DFT results

tetragonal B1 C1 Fe1 Sc1 [P4/nmm, No. 129] was studied in PBEsol, where its magnetic moment equals 0.42 μB per atom.
Within PBEsol+SOC, cubic Co3 Nb1 [Fm-3m, No. 225] (keeping the NbCu3 lattice) is found to have a magnetic moment of 0.99 μB per atom. Experimentally, unstrained Co3 Nb1 (C15, Fd-3m) has a saturation moment per atom of 0.128 μB.
Within PBEsol, cubic Co1 Ni3 S4 [P-43m, No. 215] is found to have a magnetic moment of 0.18 μB per atom.
Within r2SCAN-L, cubic Al1 Fe2 Re1 [F-43m, No. 216] (keeping the MnFe2Al lattice) is found to have a magnetic moment of 0.91 μB per atom.
Within r²SCAN, cubic F3 Ga1 V1 [Pm-3m, No. 221] ((001)-plane biaxial strain: -2%) is found to have a magnetic moment of 0.00 μB per atom.
orthorhombic Fe2 Hf1 O1 [Cmmm, No. 65] (uud state) was studied in AM05, where its magnetic moment equals 0.42 μB per atom.
VSn2Se6 [C2/m] was studied in HSE06+D3(BJ) (remark: doubtful: the k-mesh, or the interpolation on it, may be too coarse), where its magnetic moment equals 0.13 μB per atom.
Within MGGAC, trigonal Co7 Cu5 [P3m1, No. 156] (keeping the Ru5Co7 lattice) is found to have a magnetic moment of 1.08 μB per atom.
Within PBEsol, PuAl2 [Cmmm] is found to have a magnetic moment of 0.00 μB per atom.
cubic Fe1 Ga1 Pd1 Rh1 [F-43m, No. 216] was studied in r²SCAN, where its magnetic moment equals 0.91 μB per atom.
Within r²SCAN, cubic Co8 Mn4 Pb3 Sn1 [Pm-3m, No. 221] (uniaxial strain ε = +1.6% along [001]) is found to have a magnetic moment of 1.34 μB per atom.
Within HSE06+D3(BJ), rhombohedral Hf3 Te8 V1 [R-3m, No. 166] (remark: doubtful) is found to have a magnetic moment of 0.12 μB per atom.
Within rMS-RPBEl, tetragonal Fe2 O9 Ru1 Sr3 [P4/mmm, No. 123] is found to have a magnetic moment of 0.66 μB per atom.
hexagonal Pd2 Sn3 U1 [P6/mmm, No. 191] was studied in HSE06 (remark: not the ground state), where its magnetic moment equals 0.49 μB per atom.
Within BEEF-vdW, cubic Fe1 O6 Sr2 W1 [Fm-3m, No. 225] (ferromagnetic configuration) (remark: doubtful: the cell isn't fully relaxed) is found to have a magnetic moment of 0.40 μB per atom.
Ca2NdRuO6 [Fm-3m] (on the lattice of Ba2NdRuO6) was studied in PBEsol (remark: doubtful), where its magnetic moment equals 0.04 μB per atom.